Calculated properties

We ran GGA-PBE on rhombohedral Li2BiNbO6 [R-3, no. 148] (on the lattice of Li2TaNbO6) (remark: doubtful) and found that its hole effective mass mh* harmonically averaged over directions is 1.992 m₀.

We ran rev-vdW-DF2 on a 2D slab of TiGePTe2 (+2% biaxial strain in its plane) (remark: doubtful) and found that its WF is 4.7 eV.

We ran GGA-PBE on β1-Ni3Si (remark: doubtful) and found that its DOS within ~0.2 eV of EF is 0.483 states/eV per atom.

When rhombohedral Ba2FeAl6O12 [R-3, no. 148] is calculated with PBE+U, the maximum local spin moment is 3.770 μ_B.